[HSE06 (relaxed in HSE06) + transition-state theory with r²SCAN prefactors] interstitial H in amorphous InGaZnO4 (cooled at 270 K/ps), 168-atom sample no. 2 (remark: a learned potential made the glass; the activation energy is too high, to judge by measurements): log10 D (cm²/s) at 200 °C, EF at the CBM, with trapping in charge state -1 = -17.7, log10 D (cm²/s) at 400 °C, EF at the CBM, with trapping in charge state -1 = -12.7